1. BaAl4O7 (Pnma): an optimally tuned hybrid (PBE-based) optimally tuned short-range exact-exchange fraction 36.3 %, spatial spread of the Wannier orbital on which the hybrid functional is tuned 1.07 Å²
2. orthorhombic ZnBa2As2 (Ibam): an optimally tuned hybrid (PBE-based) optimally tuned short-range exact-exchange fraction 24.8 %, spatial spread of the Wannier orbital on which the hybrid functional is tuned 4.38 Å²